First-principles data

According to MACE-MPA-0 (machine-learned potential), Mg2ScNbO6 [P4/mmm] has a volume of 12.9 A^3/atom.
According to PBE+D3(BJ), Nb2WVS8 [P3m1] has a volume of 17.9 A^3/atom.